{"compound": "FeCo5", "space_group": "P-62m", "method": "RPA@PBEsol", "remark": "doubtful: it includes the strain energy of another functional's geometry", "enthalpy of mixing ΔH_mix with respect to pure P63/mmc cobalt and P63/mmc iron [meV per atom]": -7.347}